Computed values

tetragonal BiIn₂Sb in P4̄m2 was studied in hybrid DFT (HSE06) (remark: doubtful: it includes the strain energy of another functional's geometry), where its energy relative to the composition-weighted average of InSb and InBi in their F4̄3m forms equals 5.708 meV per atom.